Computed values

Calculations on NiPdGa (P4/nmm) with DFT (r2SCAN) yield an absorption cross section per unit volume of a small sphere in water from 400 to 700 nm of 18 μm²/μm³ and an absorption cross section per unit volume of a small sphere in water from 700 to 1350 nm of 7.3 μm²/μm³.
Calculations on La6Ag2Zn (P-3m1) with DFT (r2SCAN) yield an absorption cross section per unit volume of a small sphere in water from 400 to 700 nm of 21 μm²/μm³ and an absorption cross section per unit volume of a small sphere in water from 700 to 1350 nm of 4.7 μm²/μm³.
Calculations on GaIrRuSi (No. 216) with DFT (r2SCAN) yield an absorption cross section per unit volume of a small sphere in water from 400 to 700 nm of 13 μm²/μm³ and an absorption cross section per unit volume of a small sphere in water from 700 to 1350 nm of 6.9 μm²/μm³.
Calculations on Ir7Si (No. 225) with DFT (r2SCAN) yield an absorption cross section per unit volume of a small sphere in water from 400 to 700 nm of 8.5 μm²/μm³ and an absorption cross section per unit volume of a small sphere in water from 700 to 1350 nm of 3.2 μm²/μm³.
Calculations on CuAu2Sn4 (C2/m) with DFT (r2SCAN) yield an absorption cross section per unit volume of a small sphere in water from 400 to 700 nm of 11 μm²/μm³ and an absorption cross section per unit volume of a small sphere in water from 700 to 1350 nm of 2.4 μm²/μm³.
Calculations on GaZn3Rh2Ca2 (No. 8) with DFT (r2SCAN) yield an absorption cross section per unit volume of a small sphere in water from 400 to 700 nm of 20 μm²/μm³ and an absorption cross section per unit volume of a small sphere in water from 700 to 1350 nm of 5.0 μm²/μm³.
With DFT (r2SCAN), we obtain for Sc2La2Si2C (No. 139) an absorption cross section per unit volume of a small sphere in water from 400 to 700 nm of 16 μm²/μm³ and an absorption cross section per unit volume of a small sphere in water from 700 to 1350 nm of 4.6 μm²/μm³.
Calculations on Ba3Mg2Au4Zn2 (P-3m1) with DFT (r2SCAN) yield an absorption cross section per unit volume of a small sphere in water from 400 to 700 nm of 29 μm²/μm³ and an absorption cross section per unit volume of a small sphere in water from 700 to 1350 nm of 5.6 μm²/μm³.
Calculations on Ru5Zr2ScSi2 (No. 127) with DFT (r2SCAN) yield an absorption cross section per unit volume of a small sphere in water from 400 to 700 nm of 10 μm²/μm³ and an absorption cross section per unit volume of a small sphere in water from 700 to 1350 nm of 3.3 μm²/μm³.
Calculations on Tb2Rh3Si5 (C2/c) with DFT (r2SCAN) yield an absorption cross section per unit volume of a small sphere in water from 400 to 700 nm of 14 μm²/μm³ and an absorption cross section per unit volume of a small sphere in water from 700 to 1350 nm of 6.0 μm²/μm³.
Calculations on SnTaS4 (C2/m) with r²SCAN+rVV10 yield an absorption cross section per unit volume of a small sphere in water from 400 to 700 nm of 16 μm²/μm³ and an absorption cross section per unit volume of a small sphere in water from 700 to 1350 nm of 5.7 μm²/μm³.
With DFT (r2SCAN), we obtain for Ni8AlGe2 (C2/m) an absorption cross section per unit volume of a small sphere in water from 400 to 700 nm of 22 μm²/μm³ and an absorption cross section per unit volume of a small sphere in water from 700 to 1350 nm of 5.0 μm²/μm³.
With DFT (r2SCAN), we obtain for Ti2AuSn (I4/mmm) an absorption cross section per unit volume of a small sphere in water from 400 to 700 nm of 15 μm²/μm³ and an absorption cross section per unit volume of a small sphere in water from 700 to 1350 nm of 4.2 μm²/μm³.
Calculations on CaSc3Pt4 (P4/mmm) with DFT (r2SCAN) yield an absorption cross section per unit volume of a small sphere in water from 400 to 700 nm of 35 μm²/μm³ and an absorption cross section per unit volume of a small sphere in water from 700 to 1350 nm of 4.5 μm²/μm³.
With DFT (r2SCAN), we obtain for Cu5Pt2Pd (No. 139) an absorption cross section per unit volume of a small sphere in water from 400 to 700 nm of 20 μm²/μm³ and an absorption cross section per unit volume of a small sphere in water from 700 to 1350 nm of 4.2 μm²/μm³.
With DFT (r2SCAN), we obtain for Rh3CaGe7 (No. 167) an absorption cross section per unit volume of a small sphere in water from 400 to 700 nm of 11 μm²/μm³ and an absorption cross section per unit volume of a small sphere in water from 700 to 1350 nm of 3.9 μm²/μm³.